Simulation summary

MACE-MPA-0+D3(BJ) (machine-learned potential) run on rhombohedral Al3GaP3As [R3m, #160] finished: volume = 20.8 Å³ per atom
SevenNet-l3i5 (machine-learned potential) run on tetragonal Ni2SrAs2 [P4/nmm, #129] finished: volume = 17.6 Å³ per atom
CHGNet 0.3.0 (machine-learned potential) run on rhombohedral CeB3C3 [R3m, #160], ε_biax = -1.5% in the (0001) plane (remark: doubtful: it relaxed to a cell whose proportions differ from the given one's by over 8%) finished: volume = 9.4 Å³ per atom
PW91 run on Al2Ga2PSb3 [Amm2], at 1 GPa finished: volume = 27.5 Å³ per atom
MACE-MPA-0 (machine-learned potential) run on Al2AsP [P-4m2], -1% uniaxial strain along [110] finished: volume = 21.9 Å³ per atom
PBE+D3(BJ) run on monoclinic Hg3S2Te [C2, #5] finished: volume = 26.1 Å³ per atom
PET-MAD-S 1.6 (machine-learned potential) run on tetragonal ZrBa2Si2O8 [P4bm, #100] finished: volume = 15.3 Å³ per atom
LDA run on tetragonal Ti2SrBaO6 [P4/mmm, #123] finished: volume = 11.9 Å³ per atom